[r2SCAN+U] MgMn8Si10O30 in P1: mean Bader basin volume V_Bader of Mg = 5.3 Å^3, mean Bader basin volume V_Bader of Mn = 9.9 Å^3, mean Bader basin volume V_Bader of Si = 2.8 Å^3, mean Bader basin volume V_Bader of O = 15.1 Å^3
[r2SCAN+U] LiCrCl₄ in Imma, No. 74: mean Bader basin volume V_Bader of Li = 3.5 Å^3, mean Bader basin volume V_Bader of Cr = 9.2 Å^3, mean Bader basin volume V_Bader of Cl = 28.9 Å^3
[r2SCAN+rVV10] C₂H₈Co₃O₁₀S₂ in P2₁/c, No. 14: mean Bader basin volume V_Bader of Co = 9.4 Å^3, mean Bader basin volume V_Bader of H = 3.8 Å^3, mean Bader basin volume V_Bader of C = 8.8 Å^3, mean Bader basin volume V_Bader of O = 14.2 Å^3, mean Bader basin volume V_Bader of S = 5.1 Å^3
[r2SCAN] La₂MgFeC in P4/mmm, No. 123: mean Bader basin volume V_Bader of La = 26.4 Å^3, mean Bader basin volume V_Bader of Mg = 25.1 Å^3, mean Bader basin volume V_Bader of Fe = 20.4 Å^3, mean Bader basin volume V_Bader of C = 15.3 Å^3
[r2SCAN+U] SrBi₄Cu₃O₁₂ in Im3̄, No. 204: mean Bader basin volume V_Bader of Sr = 16.5 Å^3, mean Bader basin volume V_Bader of Bi = 14.8 Å^3, mean Bader basin volume V_Bader of Cu = 11.2 Å^3, mean Bader basin volume V_Bader of O = 13.1 Å^3
[r2SCAN] HfCuSi in P4/nmm, No. 129: mean Bader basin volume V_Bader of Hf = 14.7 Å^3, mean Bader basin volume V_Bader of Cu = 12.5 Å^3, mean Bader basin volume V_Bader of Si = 18.2 Å^3
[r2SCAN] Rh₂Pd₄Pt₅ in C2/m, No. 12: mean Bader basin volume V_Bader of Rh = 13.9 Å^3, mean Bader basin volume V_Bader of Pd = 14.1 Å^3, mean Bader basin volume V_Bader of Pt = 16.1 Å^3
[r2SCAN] BaAgGe in Imm2, No. 44: mean Bader basin volume V_Bader of Ba = 26.8 Å^3, mean Bader basin volume V_Bader of Ag = 25.6 Å^3, mean Bader basin volume V_Bader of Ge = 27.1 Å^3
[r2SCAN] SrMgSn in Pnma, No. 62: mean Bader basin volume V_Bader of Sr = 21.8 Å^3, mean Bader basin volume V_Bader of Mg = 9.4 Å^3, mean Bader basin volume V_Bader of Sn = 57.7 Å^3
[r2SCAN] Y(SeO₄)F in C2/m, No. 12: mean Bader basin volume V_Bader of Y = 12.0 Å^3, mean Bader basin volume V_Bader of Se = 8.2 Å^3, mean Bader basin volume V_Bader of O = 15.9 Å^3, mean Bader basin volume V_Bader of F = 15.5 Å^3
[r2SCAN] La₁₂Ni₆Sb in Im3̄, No. 204: mean Bader basin volume V_Bader of La = 28.8 Å^3, mean Bader basin volume V_Bader of Ni = 23.1 Å^3, mean Bader basin volume V_Bader of Sb = 47.6 Å^3
[r2SCAN] Bi₂(SO₄)₃ in R3̄c, No. 167: mean Bader basin volume V_Bader of Bi = 18.0 Å^3, mean Bader basin volume V_Bader of S = 3.6 Å^3, mean Bader basin volume V_Bader of O = 17.6 Å^3
[r2SCAN] Ba₂PtGa₅ in Cmcm, No. 63: mean Bader basin volume V_Bader of Ba = 25.5 Å^3, mean Bader basin volume V_Bader of Pt = 30.8 Å^3, mean Bader basin volume V_Bader of Ga = 21.9 Å^3
[r2SCAN+rVV10] Ba₇Al₄Bi₉ in Pmmn, No. 59: mean Bader basin volume V_Bader of Ba = 31.2 Å^3, mean Bader basin volume V_Bader of Al = 13.9 Å^3, mean Bader basin volume V_Bader of Bi = 52.2 Å^3
[r2SCAN] TaNb₂Ru in F4̄3m, No. 216: mean Bader basin volume V_Bader of Ta = 15.8 Å^3, mean Bader basin volume V_Bader of Nb = 15.4 Å^3, mean Bader basin volume V_Bader of Ru = 19.9 Å^3
[r2SCAN+rVV10] NiNTe in P2₁/c, No. 14: mean Bader basin volume V_Bader of Ni = 14.0 Å^3, mean Bader basin volume V_Bader of N = 17.8 Å^3, mean Bader basin volume V_Bader of Te = 33.8 Å^3
[r2SCAN] SnO(SeO₃) in Ima2, No. 46: mean Bader basin volume V_Bader of Sn = 10.6 Å^3, mean Bader basin volume V_Bader of Se = 15.2 Å^3, mean Bader basin volume V_Bader of O = 15.3 Å^3
[r2SCAN] CaNi₂Cu₁₀ in Fmmm, No. 69: mean Bader basin volume V_Bader of Ca = 12.4 Å^3, mean Bader basin volume V_Bader of Ni = 12.3 Å^3, mean Bader basin volume V_Bader of Cu = 12.8 Å^3
[r2SCAN] YCuO₃ in Pbcm, No. 57: mean Bader basin volume V_Bader of Y = 12.0 Å^3, mean Bader basin volume V_Bader of Cu = 10.6 Å^3, mean Bader basin volume V_Bader of O = 12.6 Å^3
[r2SCAN] Rb5Au2Te in I4/mcm: mean Bader basin volume V_Bader of Rb = 34.6 Å^3, mean Bader basin volume V_Bader of Au = 48.2 Å^3, mean Bader basin volume V_Bader of Te = 71.8 Å^3
[r2SCAN] Zr₃NbSb in C2/m, No. 12: mean Bader basin volume V_Bader of Zr = 18.9 Å^3, mean Bader basin volume V_Bader of Nb = 23.3 Å^3, mean Bader basin volume V_Bader of Sb = 28.3 Å^3
[r2SCAN+rVV10] Sr₂(CN₂)I₂ in C2/m, No. 12: mean Bader basin volume V_Bader of Sr = 19.6 Å^3, mean Bader basin volume V_Bader of C = 7.0 Å^3, mean Bader basin volume V_Bader of N = 19.3 Å^3, mean Bader basin volume V_Bader of I = 52.7 Å^3
[r2SCAN+rVV10] RbAgPu2S4 in Cmcm: mean Bader basin volume V_Bader of Rb = 26.0 Å^3, mean Bader basin volume V_Bader of Ag = 19.3 Å^3, mean Bader basin volume V_Bader of Pu = 20.8 Å^3, mean Bader basin volume V_Bader of S = 29.0 Å^3
[r2SCAN] ScHf₅Zr₆ in Cmmm, No. 65: mean Bader basin volume V_Bader of Sc = 13.5 Å^3, mean Bader basin volume V_Bader of Hf = 26.0 Å^3, mean Bader basin volume V_Bader of Zr = 22.1 Å^3
[r2SCAN] BaIr₂AsP in I4mm, No. 107: mean Bader basin volume V_Bader of Ba = 25.9 Å^3, mean Bader basin volume V_Bader of Ir = 19.4 Å^3, mean Bader basin volume V_Bader of As = 21.1 Å^3, mean Bader basin volume V_Bader of P = 18.0 Å^3
[r2SCAN+U] CaFe5O7 in P21/m: mean Bader basin volume V_Bader of Ca = 11.1 Å^3, mean Bader basin volume V_Bader of Fe = 8.8 Å^3, mean Bader basin volume V_Bader of O = 12.1 Å^3
[r2SCAN+U] PuOBr in P4/nmm, No. 129: mean Bader basin volume V_Bader of Pu = 19.6 Å^3, mean Bader basin volume V_Bader of O = 12.0 Å^3, mean Bader basin volume V_Bader of Br = 34.4 Å^3
[r2SCAN] Y3Rh2Au in P4/mmm: mean Bader basin volume V_Bader of Y = 14.9 Å^3, mean Bader basin volume V_Bader of Rh = 26.3 Å^3, mean Bader basin volume V_Bader of Au = 28.7 Å^3
[r2SCAN] Ni₂GaSi in P4/mmm, No. 123: mean Bader basin volume V_Bader of Ni = 11.5 Å^3, mean Bader basin volume V_Bader of Ga = 12.4 Å^3, mean Bader basin volume V_Bader of Si = 10.2 Å^3
[r2SCAN] ZrMn₅P₃ in P2₁/m, No. 11: mean Bader basin volume V_Bader of Zr = 13.5 Å^3, mean Bader basin volume V_Bader of Mn = 10.8 Å^3, mean Bader basin volume V_Bader of P = 17.0 Å^3
[r2SCAN] RbGaMo₂O₈ in P3̄m1, No. 164: mean Bader basin volume V_Bader of Rb = 25.5 Å^3, mean Bader basin volume V_Bader of Ga = 6.7 Å^3, mean Bader basin volume V_Bader of Mo = 11.6 Å^3, mean Bader basin volume V_Bader of O = 17.8 Å^3
[r2SCAN] Cr5SnSe8 in Cm: mean Bader basin volume V_Bader of Cr = 10.9 Å^3, mean Bader basin volume V_Bader of Sn = 30.2 Å^3, mean Bader basin volume V_Bader of Se = 27.9 Å^3